At the PET-OMAD-S (machine-learned potential) level, ordered Ta0.2Nb0.8N in P-6m2 shows an incompressibility of 300 GPa.
According to GGA-PBEsol, the titania-II(100) surface (slab thickness = 6.8 Å) has an electron affinity (EA) of 5.26 eV. Experiment gives TiO2 (phase not stated) an electron affinity of 3.9 eV.
According to SevenNet-l3i5 (machine-learned potential), a neutral gallium vacancy in GaP (gallium(III) phosphide) in R-3m (28-atom cell, Ga-rich growth conditions) has a ΔE_f of 1.72 eV.
At the GGA-PBE level, B2 IrAl (remark: doubtful) shows a density of states N(E) averaged over approximately E_F ± 0.4 eV of 0.268 states/eV per atom.